Computed values

When Ba<sub>2</sub>InO<sub>6</sub>Rh [Fm-3m] is calculated with r2SCAN meta-GGA, the formation energy per atom is -2.02 eV/atom. We ran r2SCAN meta-GGA on Al<sub>4</sub>CuPtSc<sub>2</sub> [Amm2] and found that its Al 3p orbital occupancy per atom is 2.4 and its occupied Al 3p band center relative to the Fermi level is -3.37 eV. We ran r2SCAN meta-GGA on AsInPd<sub>5</sub> [P4/mmm] (remark: metallic, and in good metals electrons carry most of the heat) and found that its electronic part of the thermal conductivity at 300 K derived from the electrical resistivity via the W–F law is 57 W/m·K, its B/G is 2.71, its compressional wave velocity is 4.75 km s⁻¹, its transverse acoustic velocity is 2.36 km s⁻¹, its v<sub>m</sub> is 2.65 km s⁻¹, its θ<sub>D</sub> is 312 K and its glass limit of κ<sub>lat</sub> is 0.83 W/m·K. When AlZnZr<sub>2</sub> [I4/mmm] is calculated with r2SCAN meta-GGA, the lightness in the CIE L*a*b* color space is 75, the a* is 3, the CIELAB b* is 1 and the CIELAB chroma C* is 3.